Simulation summary

Q: What does DFT (r2SCAN) give for SrMg2(PO4)2 (No. 147)?
A: The Pugh's ratio B/G is 2.81, the longitudinal elastic wave velocity (v_l) is 6.42 km s⁻¹, the shear wave velocity is 3.16 km s⁻¹, the average sound speed v_avg is 3.54 km s⁻¹, the Debye temperature θ_D is 434 K and the κ_min is 1.2 W/m-K.

Task: estimate the r²SCAN+rVV10 result for NH4Te2 (No. 121).
Answer: C_abs/V of a small sphere in water (400–700 nm) 15 μm²/μm³ and C_abs/V of a small sphere in water (700–1350 nm) 0.38 μm²/μm³

Task: estimate the DFT (r2SCAN) result for Ca3MgAl (Cmcm).
Answer: interband ε_2 at 0.5 eV 69, interband ε_2 at 0.75 eV 44, interband ε_2 at 1 eV 25, interband ε_2 at 1.25 eV 24, interband ε_2 at 1.5 eV 15 and interband ε_2 at 2 eV 9.0

Q: What does DFT (r2SCAN) give for Ti2ON2 (No. 1)?
A: The slope of E_g versus pressure is -4.1 meV/GPa, the calculated band gap volume deformation potential is 0.94 eV, the calculated direct-gap volume deformation potential a_V is 0.94 eV and the bulk modulus of elasticity is 231 GPa.